According to HSE06 hybrid DFT, the (100) surface of Sc4TiO4Se4 [C2/m] (19.7 Å film) (remark: doubtful) has a calculated band gap of 0.3 eV.
According to r2SCAN meta-GGA, a (001) slab of Nb11W [Immm] (t_film = 9.8 Å) has a mean distance to the nearest neighbour of 2.734 Å, a distance between the film's outermost nuclei of 7.910 Å and a shortest distance between two atoms of 2.670 Å.
At the DFT-LDA level, a (0001) slab of Ag6Al [R-3] (t_film = 7.0 Å) shows a calculated band gap of 0.0 eV.
According to r2SCAN meta-GGA, a (100) slab of double perovskite Sr2IrCuO6 (t_film = 10.6 Å) (remark: not the ground state) has a mean distance to the nearest neighbour of 2.009 Å, a distance between the film's outermost nuclei of 10.10 Å and a shortest distance between two atoms of 1.784 Å.
According to r2SCAN meta-GGA, the point defect Pd(Ni) in ScNi2B [P3_212] (sublattice concentration 1/18) has a substitution energy of -0.1 eV.
At the r2SCAN meta-GGA level, a (010) slab of Zn4SSe3 [Cm] (t_film = 9.8 Å) shows an ionization energy of 6.0 eV.
According to HSE06+D3, SbS2 [C2/m] has a lattice constant a of 15.17 Å, a lattice constant b of 3.894 Å, a lattice constant c of 11.83 Å, a density of 4.233 g/cm³, a mean distance to the nearest neighbour of 2.313 Å and a β of the conventional cell of 123.4 °.
According to HSE06 hybrid DFT, the (100) surface of RbNa2H3 [Immm] (7.6 Å film) has an electron affinity of 0.9 eV.
At the r2SCAN meta-GGA level, a (010) slab of Tl5F3Br2 [C2/m] (t_film = 6.4 Å) shows an electron affinity of 3.2 eV.
According to optB88-vdW, the point defect In(Ir) in Cu3Au-type TaIr3 (sublattice concentration 1/24) (remark: doubtful: it includes the strain energy of another functional's geometry) has a substitution energy of 1.9 eV.
At the DFT (PBEsol) level, a (001) slab of Rb [I4/mmm] (t_film = 5.3 Å) shows a work function of 2.0 eV. Experimentally, Rb (bcc, Im-3m) has a work function of 2.16 eV (polycrystal, photoelectric).
At the r2SCAN meta-GGA level, a (11-20) slab of Sc3Sb2S [P-3m1] (t_film = 7.8 Å) shows a density of states within about 0.2 eV of the Fermi level of 0.435 states/eV per atom.
According to DFT-LDA, Pt4Zn2SiGe [Pm] has a density of states within about 0.4 eV of the Fermi level of 0.307 states/eV per atom.
At the DFT (PBEsol) level, a (100) slab of TaRh2 [Cmmm] (t_film = 3.9 Å) shows a work function of 4.8 eV.
According to DFT (PBEsol), Nb3VGa2C2 [P3m1] has a volume of 14 Å³/atom.
At the HISS level, the point defect P(Se) (site 1 of 2) in Y4ZnSe3 [I4/mmm] (sublattice concentration 1/12) shows a density of states within about 0.4 eV of the Fermi level of 0.391 states/eV per atom.